Simulation summary

Cd4P6ICl (C2); PBE; mean Cl–neighbor distance (2 nearest neighbors): 2.721 Å; mean I–neighbor distance (2 nearest neighbors): 3.023 Å
Be2BrCl3 (Cm); r2SCAN+D3(BJ); mean Cl–neighbor distance (2 nearest neighbors): 2.026 Å
Cs2SnGeBr3Cl3 (Pmmm); PBEsol; mean Cl–neighbor distance (2 nearest neighbors): 2.701 Å
In4N3Br2Cl (Cm); PBEsol; mean Cl–neighbor distance (2 nearest neighbors): 2.561 Å; mean Br–neighbor distance (2 nearest neighbors): 2.843 Å
Cs2SnGeBr4Cl2 (Pmmm); PBEsol; mean Cl–neighbor distance (2 nearest neighbors): 2.752 Å